NaLi<sub>2</sub>TlI<sub>4</sub> [Cmmm] was studied in LDA (VWN) (remark: doubtful: it includes the strain energy of another functional's geometry), where its ΔE<sub>mix</sub> vs. Cmmm Na<sub>3</sub>TlI<sub>4</sub> and Cmmm Li<sub>3</sub>TlI<sub>4</sub> equals 31.42 meV atom⁻¹.